Computed values

HgIn₂S₄ thiospinel by DFT (r2SCAN) -> Bader partial charge averaged over Hg sites 0.64 e, Bader partial charge averaged over In sites 1.46 e, Bader partial charge averaged over S sites -0.89 e